crystal; symmetry; method; shear modulus [GPa]; Young's modulus of elasticity [GPa]; observed
rhombohedral In2Mn3Cl8; R-3m; r2SCAN+U+rVV10; 8; 21; -
Hg2SiO4; Pbcn; r2SCAN+D4; 17; 43; -
Cs4ZrTe4; C2/c; r2SCAN meta-GGA; 4; 11; -
monoclinic BaCa3Ni4S8O32; C2; r2SCAN+U; 38; 96; -
hexagonal Al5Ba3; P6_3/mmc; r2SCAN meta-GGA; 19; 48; -
orthorhombic Nd3TlTe2; Pnma; r2SCAN meta-GGA; 30; 76; -
Lu2ZrO5; P-1; r2SCAN meta-GGA; 80; 207; -
RbCu2Sb2; C2/m; r2SCAN meta-GGA; 17; 44; -
alpha-iron disilicide; -; r2SCAN meta-GGA; 140; 340; FeSi2 (Cmce): Young's modulus 205 GPa
monoclinic SnAl2O5; C2/c; r2SCAN+rVV10; 122; 309; -
LaInO; P4/nmm; r2SCAN meta-GGA; 18; 48; -
tetragonal Ta4TeSe; P4mm; r2SCAN+D4; 33; 86; -
rhombohedral VNaO2; R-3m; r2SCAN+U; 83; 205; -
BaPd3Zn2; P6/mmm; r2SCAN meta-GGA; 45; 116; -
monoclinic Zn3IrSr3; C2/m; r2SCAN+rVV10; 17; 44; -
triclinic Ga8FeSi7O28; P1; r2SCAN meta-GGA; 64; 163; -
orthorhombic Ga2Sr3Si2; Immm; r2SCAN meta-GGA; 36; 86; -
Zr2V2FeCo; Amm2; r2SCAN meta-GGA; 45; 121; -
NaSbSe2; R-3m; r2SCAN+rVV10; 26; 65; -
orthorhombic TiLu2O5; Pnma; r2SCAN meta-GGA; 75; 195; -
orthorhombic barium yttrium oxide; Pnma; r2SCAN+rVV10; 65; 166; Young's modulus 108 GPa (orthorhombic)
rhombohedral Zr4CaSe8; R-3m; r2SCAN+rVV10; 30; 73; -
Hf7ZrO16; P1; r2SCAN meta-GGA; 117; 298; -
rhombohedral Zr6CO; R32; r2SCAN meta-GGA; 60; 156; -